DFT results

* AlGaN₂ (space group P4/mmm, No. 123), [001] axis strained uniaxially by -2%: PET-OMAD-S (machine-learned potential) energy relative to the unstrained cell 3.165 meV/atom, uniaxial stress, positive in tension -5.971 GPa